Simulation summary

Crystal  Space group  System  Theory  Result
ZrGeO4  P-4m2  -  PET-OMat-S (machine-learned potential)  lowest optical phonon frequency at Γ (imaginary shown as negative) -38.71 cm-1
Cr2ZrCN2  I4mm  (001) biaxial strain, ε∥ = -3.6%, ε⊥ = 0  PBEsol  calculated bandgap 0.00 eV
Bi2Se3  -  sheet  LAK  CBM depth below vacuum 4.94 eV
HgMnSSe  R3m  -  PBEsol  volume 20.2 Å³ per atom